First-principles data

monatomic hydrogen adsorbed on the Si-terminated (112) facet of tetragonal-phase MoSi$_{2}$ after adsorption of 7.3 oxygen atoms per square nanometer, 1.24 nm² cell
functional: RPBE//rev-vdW-DF2
remark: the same calculation in rev-vdW-DF2 missed its lab check on clean surfaces; the surface itself rearranges; the layer rearranges into a lower form than its reference; the layer has a lower arrangement that the search missed; may include a further rebuilding of the surface
ΔE$_{form}$, H$_{2}$(g) reference: -0.41 eV
coverage-induced change in adsorption energy from the clean surface (positive if weaker): 0.06 eV